DFT results

Pt3Nb4P8 in P-4m2, No. 115, same cell size and shape as Nb4Ni3P8 | DFT-PBE | calculated band gap Eg 0.0 eV
AlCN2 in P6_3/mmc, No. 194 | PET-OMAD-S (machine-learned potential) | ΔEf -0.3 eV atom⁻¹
Cu2Ni in Immm, No. 71 | DFT-r2SCAN | lattice parameter a 2.500 Å | unit-cell parameter b 3.537 Å | lattice constant c 7.508 Å | calculated density 9.292 g/cm^3 | average nearest-neighbor distance 2.488 Å
ordered Na0.5Li0.5TaO3 in R3, No. 146, -4.5% [11-20] uniaxial strain | DFT-PBE | calculated lowest direct bandgap 3.338 eV